First-principles data

gas-phase reaction BH2(CF3) → BH(CF3) + H by a collision-limit estimate on ωB97M-V//PBE0-D3(BJ) (remark: not checked against measurements) → upper-bound log10 k(p→∞) at 200 °C, with k in s⁻¹ -33.2, upper-bound log10 k(p→∞) at 300 °C, with k in s⁻¹ -24.4, upper-bound log10 k(p→∞) at 400 °C, with k in s⁻¹ -18.3
normal In-O bond near the interface of a-HfO2 on a-InGaZn4O7, 0.7 Å into the amorphous InGaZn4O7 from interface 2, total charge 0, reaction: among the atoms of In-O + H2O, a step that breaks Zn-O, O-Hf, Hf-O, Hf-O and O-H and forms In-O, Zn-O, Hf-O and O-H by r²SCAN + harmonic transition-state theory (remark: one path at one site in one model; a more direct path may be much lower; only H's modes are counted; no tunnelling; not checked against measurements) → deuterium kinetic isotope effect (kH/kD) on the forward rate constant at 125 °C 1.6, deuterium kinetic isotope effect (kH/kD) on the forward rate constant at 400 °C 1.4, hydrogen/deuterium rate ratio of the back reaction at 125 °C 1.5, hydrogen/deuterium rate ratio of the back reaction at 400 °C 1.5
a-SiO2 slab with 4.1 surface OH per nm², reaction [C5H13O2Si]* + Mo(cht)(CO)3 → [C5H13O2Si]Mo(cht)(CO)2* + CO (Mo(cht)(CO)3 = tricarbonyl(cycloheptatriene)molybdenum) at a full inhibitor layer of trimethoxy(propyl)silane (bound by Si(nPr)(OMe)3 + H* → SiC5H13O2* + CH4O; 2.8 per nm²), 1.45 nm² cell, gas at 10 Pa by transition-state theory on rev-vdW-DF2//r²SCAN+rVV10 (remark: not checked against measurements; an unconfirmed saddle; one patch of a glass that a learned potential made; the slab has a lower form; with estimated vibrations) → activation energy for reaction out of the adsorbed state from the Arrhenius equation at 250 °C 1.91 eV, log k (base 10, k in s⁻¹) for the surface reaction from the adsorbed state at 250 °C -5.8, log10 kr (reverse reaction, kr in s⁻¹) at 250 °C 11.8, base-10 logarithm of the reactive sticking coefficient, 250 °C -19.5
OH on Mo(110) by rev-vdW-DF2 → net atoms-in-molecules (AIM) charge of the adsorbate -0.64 e, work function shift on adsorption at 1 adsorbate per 1.12 nm² -0.39 eV, upper end of the adsorbate's harmonic vibrational spectrum 3632 cm^-1
gas-phase reaction BiCl2(OMe) → BiCl2 + OMe by ωB97M-V//PBE0-D3(BJ) (remark: not checked against measurements) → DH_298 (bond dissociation enthalpy) 245.7 kJ mol⁻¹, Gibbs energy change on reaction at 298 K and 1 bar 197 kJ mol⁻¹, Gibbs energy change on reaction at 500 K and 1 bar 162 kJ mol⁻¹, Gibbs energy change on reaction at 700 K and 1 bar 128 kJ mol⁻¹
amorphous In-Ga-Zn oxide (In:Ga:Zn = 1:1:4), O atom (bonded to 1 In, 1 Ga and 2 Zn; 2.99 Å from the defect) at an O vacancy holding two H (charge 0; as two H on metals; the missing O was bonded to 1 Ga and 2 Zn; nearest metals Zn at 1.8 Å, Zn at 1.9 Å, Ga at 2.4 Å, Zn at 3.3 Å and Ga at 3.3 Å) by LAK on r²SCAN geometries (remark: such values missed their lab check; a learned potential made the glass) → ¹⁷O QCC (C_Q) -2.38 MHz
cyclo[C(CH)CHCHCHCH]_ad + O_ad → cyclo[C(C)CHCHCHCH]_ad + OH_ad on the (111) surface of Rh by harmonic transition-state theory on rev-vdW-DF2 (remark: this method missed its lab check on barriers) → log10 of the forward reaction rate per site in s⁻¹ at unit coverages and 200 °C 0.0, log10 of the forward reaction rate per site in s⁻¹ at unit coverages and 300 °C 2.4, log10 of the forward reaction rate per site in s⁻¹ at unit coverages and 400 °C 4.0, common logarithm of the rate constant of the back reaction in s⁻¹ per site, at 300 °C and unit coverages 4.3
CH2CCH2 adsorbed on Al-terminated θ-CuAl2(001) by rev-vdW-DF2 → d_min(C–Al), adsorbate C to surface Al 2.04 Å, intra-adsorbate C–H bond length 1.10 Å, maximum C-C bond length within the adsorbate 1.44 Å
CaAu5 (space group F-43m), r2SCAN structure by LAK + Boltzmann transport with a constant mean free path (remark: the same calculation in r2SCAN missed its lab check) → apparent Hall density at T = 295 K based on the magnitude of the average RH 7.82 ×10²² cm⁻³, carrier Hall mobility normalised to a mean free path of 1 nm at 295 K 0.397 cm2/V·s
amorphous In-Ga oxide (In:Ga = 1:2), O atom (neighbours Ga at 1.86 Å (which has 4 O), Ga at 1.91 Å (4 O), Ga at 2.04 Å (4 O); 2.67 Å from the defect) at an O vacancy holding one H (charge 0; as H on metal; the missing O was bonded to 2 In and 1 Ga; nearest metals In at 1.8 Å, Ga at 1.9 Å, In at 2.4 Å, Ga at 3.2 Å and Ga at 3.3 Å) by HSE06 on r²SCAN geometries (remark: a learned potential made the glass; it may ionize in a larger cell; this form is never the stable one in HSE06) → s-orbital spin population in the atom's PAW sphere 0.006 electrons, p-projected spin density integrated over the atomic PAW sphere 0.033 electrons
gaseous IrF2(NH2), name: amidodifluoroiridium by r²SCAN-D4//ωB97X-D3(BJ) → singlet–triplet electronic energy gap (ET − ES) 0.09 eV
Si28B24N54C8H10 model of amorphous SiBCN with 8 at.% hydrogen, reaction Si-C + H2O → Si-OH + H-C of one molecule with one Si-C bond, at one 2.01 Å bond picked as typical, with the attacked Si bonded to 2 N and 2 C, and the leaving C to 4 Si at angles of 91°, 115° and 117° to the bond by r²SCAN+rVV10 (remark: not checked against measurements; the glass is a bond-switching model; this glass's gap and easiest reactions may be those of defects) → E(pre-reaction complex) − E(empty glass) − E(free molecule) 3.79 eV
C (space group Fd-3m), Y on C's site, charge -1, no free-carrier scattering, 1e20 defects/cm³, 300 K, relaxation-time approximation by r²SCAN + T-matrix and Boltzmann transport (remark: this method missed its lab check on dopants that give free carriers) → ν at 50% cumulative κL 11 THz, MFP below which phonons contribute 50% of the lattice thermal conductivity 130 nm
ferroelectric orthorhombic ZrO2, As substitutional on O, on the 4a site with 3 Zr + 1 O neighbours at a mean 2.23 Å by DD-RSH-CAM (remark: this method missed its lab check) → (+/3+) level relative to the valence band maximum 3.33 eV, (+/3+) level's depth below the conduction band minimum 3.14 eV, (−/+) level relative to the valence band maximum 3.90 eV, (−/+) level's depth below the conduction band minimum 2.56 eV
free-standing single layer of 1T-PtS2 with one adsorbed bismuth atom by r²SCAN+rVV10 (remark: depends on the cell's size; not checked against measurements) → binding energy of the free neutral atom to the sheet (positive if bound) 0.81 eV
amorphous phase of In-Ga-Zn-O with 3:1:1 cation stoichiometry, O atom (neighbours Zn at 1.96 Å (which has 4 O), Zn at 2.03 Å (4 O), In at 2.22 Å (4 O), In at 2.23 Å (5 O); 2.38 Å from the defect) at interstitial H (charge -1; as H on metal; nearest metals In at 1.9 Å, In at 2.0 Å, In at 2.7 Å, Zn at 2.9 Å and In at 3.2 Å) by r2SCAN (remark: such values missed their lab check; a learned potential made the glass; usually not the lowest form at this charge; includes a lasting rearrangement of the glass) → ¹⁷O QCC (C_Q) -2.80 MHz, EFG asymmetry parameter η 0.57